Simulation summary

crystal  space group  functional  result
B4Mn2Ti  Immm  r²SCAN  largest atomic moment 2.36 μB; magnetisation 0.90 T; size of the spin polarisation at Fermi level 2 %; lead of parallel spins over the best other order 25 meV per magnetic atom
O7Pd3Zn  Pnma  r²SCAN  bulk modulus 83 GPa
(100)-oriented As2GaKZn surface  Pnma  r2SCAN+rVV10  surface energy 0.5 J/m2
O2Ti  C2  r²SCAN  net moment 0.0 μB/atom